Simulation summary

Compound; Space group; Functional; Result
Fe9Rh4Pd3(110); Pm-3m; r2SCAN; E_surf 1.9 J m-2
NbPdS3; P-31m; r²SCAN+rVV10; magnetic moment 0.0 μ_B/atom